First-principles data

Compound, Case, Functional, Remark, Result
free-standing (001) slab of tetragonal (P42/nmc) ZrO2 with 8 cation layers, "indexed on a 3.6 × 3.6 × 5.2 Å cell, in-plane lattice relaxed, with areas as cut, bare", r2SCAN+rVV10, "not checked against measurements; the film left that phase as it relaxed, and what it became depends on the search", "vertical distance from cation layer 1 to cation layer 2, counted from the surface and averaged over the upper and lower faces 2.482 Å; vertical distance from cation layer 2 to cation layer 3, counted from the surface and averaged over the upper and lower faces 2.748 Å; vertical distance from cation layer 3 to cation layer 4, counted from the surface and averaged over the upper and lower faces 2.467 Å; vertical distance from cation layer 4 to cation layer 5, counted from the surface and averaged over the upper and lower faces 2.737 Å"
free-standing (112) slab of tetragonal (P42/nmc) HfO2 with 8 cation layers, "indexed on a 3.6 × 3.6 × 5.2 Å cell, at +1.5% biaxial strain, bare", r2SCAN+rVV10, not checked against measurements; it may have no barrier to the lower form; only metastable, "effective CN in cation plane 7, counted from the surface of higher vacuum energy 7.5; effective CN in cation plane 8, counted from the surface of higher vacuum energy 4.9"